Calculated properties

1. LiC2O2 (C2/m): r2SCAN r2SCAN electronic dielectric constant 2.77